Simulation summary

According to r2SCAN+rVV10, CH₃CoNa₃O₇P₂ (P2₁/m, no. 11) has a bulk over shear modulus of 2.00, a longitudinal sound speed of 5.39 km/s, a transverse sound speed of 2.95 km/s, a mean sound speed of 3.29 km/s, a Debye temperature of 437 K and a minimum lattice thermal conductivity of 1.2 W/(m K).
At the r2SCAN+U level, V₅O₁₂ (P1, no. 1) shows a mean Bader charge (V) of 2.32 e and a mean Bader charge (O) of -0.97 e.